Calculated properties

| crystal | symmetry | case | functional | remark | N↑ − N↓ summed over all In atoms [electrons] | N↑ − N↓ summed over all P atoms [electrons] | N↑ − N↓ summed over all S atoms [electrons] |
|---|---|---|---|---|---|---|---|
| zinc-blende InP | F-43m | S on P's site next to a vacancy of In, charge 0, spin 1, about Cs symmetry | PBEsol on HSE06 geometries | the ground state is unsure | 0.13 | 1.86 | 0.01 |